First-principles data

- a shorted capacitor of polar (Pca21) ZrO2 (111) between Ru(0001) electrodes, 6 cation planes thick, hcp Ru strained to fit the film, abrupt single-domain model, polarization counted from cubic fluorite, with 1/2 O removed and 1/2 N added for each outermost cation at its top interface: LDA on r2SCAN+rVV10 geometries (remark: not checked against measurements; such voltages were far off in lab checks, mostly with the wrong sign) built-in voltage (top electron barrier minus bottom, at zero displacement field) -0.18 V
- orthorhombic (Pca2_1) Hf₀.₅Zr₀.₅O₂(001) ferroelectric capacitor with O-terminated RuO₂(100) electrodes at zero bias, 8 cation planes thick, ordered alloy, rutile RuO2 strained to fit the film, abrupt single-domain model, polarization counted from cubic fluorite, with 1 O removed for each outermost cation at its top interface: TASK on r2SCAN+rVV10 geometries (remark: not checked against measurements; an electrode reconstructed; sensitive to spin; such voltages were far off in lab checks, mostly with the wrong sign) built-in voltage (top electron barrier minus bottom, at zero displacement field) -0.58 V
- a shorted capacitor of polar (Pca21) Hf0.5Zr0.5O2 (001) between W(110) electrodes, 8 cation planes thick, ordered alloy, bcc W strained to fit the film, abrupt single-domain model, polarization counted from cubic fluorite, with Sr in place of all the outermost cations and 1 O removed for each outermost cation at its top interface: RPBE on r2SCAN+rVV10 geometries (remark: not checked against measurements; such voltages were far off in lab checks, mostly with the wrong sign) built-in voltage (top electron barrier minus bottom, at zero displacement field) -0.12 V
- a shorted capacitor of tetragonal (P4mm) PbZr0.5Ti0.5O3 (001) between Ir(001) electrodes, 16 cation planes thick, ending in (Zr,Ti)O2 below and PbO above, ordered alloy, fcc Ir strained to fit the film, abrupt single-domain model: PBEsol on r2SCAN+rVV10 geometries (remark: not checked against measurements; a band edge is near the Fermi level in r2SCAN+rVV10, so carriers may spill into the film; such voltages were far off in lab checks, mostly with the wrong sign) built-in voltage (top electron barrier minus bottom, at zero displacement field) 0.73 V
- MFM capacitor at 0 V (ferroelectric: Pca21 Hf₀.₅Zr₀.₅O₂ (111), both electrodes: Rh (111)), 6 cation planes thick, ordered alloy, fcc Rh strained to fit the film, abrupt single-domain model, polarization counted from cubic fluorite, with 1/2 O added for each outermost cation at its top interface: LDA on r2SCAN+rVV10 geometries (remark: not checked against measurements; such voltages were far off in lab checks, mostly with the wrong sign) built-in voltage (top electron barrier minus bottom, at zero displacement field) 0.44 V
- orthorhombic (Pca2_1) Hf₀.₅Zr₀.₅O₂(001) ferroelectric capacitor with Ti-terminated TiN(111) electrodes at zero bias, 8 cation planes thick, ordered alloy, rock-salt TiN strained to fit the film, abrupt single-domain model, polarization counted from cubic fluorite, with 1/2 N added for each outermost cation at its top interface: LDA on r2SCAN+rVV10 geometries (remark: not checked against measurements; a band edge is near the Fermi level in r2SCAN+rVV10, so carriers may spill into the film; electrons in the film probably pin an interface's barrier; such voltages were far off in lab checks, mostly with the wrong sign) built-in voltage (top electron barrier minus bottom, at zero displacement field) 0.17 V
- MFM capacitor at 0 V (ferroelectric: Pca21 Hf₀.₅Zr₀.₅O₂ (111), both electrodes: Pt (111)), 6 cation planes thick, ordered alloy, fcc Pt strained to fit the film, abrupt single-domain model, polarization counted from cubic fluorite, with Y in place of all the outermost cations and 1/2 O removed for each outermost cation at its top interface: PBEsol on r2SCAN+rVV10 geometries (remark: not checked against measurements; an electrode reconstructed; such voltages were far off in lab checks, mostly with the wrong sign) built-in voltage (top electron barrier minus bottom, at zero displacement field) 0.70 V
- a shorted capacitor of polar (Pca21) Hf0.5Zr0.5O2 (001) between Si-ended CoSi2(001) electrodes, 8 cation planes thick, ordered alloy, fluorite-type CoSi2 strained to fit the film, abrupt single-domain model, polarization counted from cubic fluorite, with 1/2 O removed and 1/2 F added for each outermost cation at its top interface: r2SCAN+rVV10 (remark: not checked against measurements; the electrode is strained by up to 5.1%; such voltages were far off in lab checks, mostly with the wrong sign) built-in voltage (top electron barrier minus bottom, at zero displacement field) -0.04 V